[r2SCAN meta-GGA] tetragonal Nb3Ge2(100) surface in P4/mbm, tetragonal: E_surf = 1.91 J/m^2
[r2SCAN+rVV10] monoclinic TiMo2C2(10-1) surface in C2/c, monoclinic: workfunction = 4.28 eV